Computed values

Ta$_3$Ni in Pm-3n; HSE06; V/N: 16.3 A^3/atom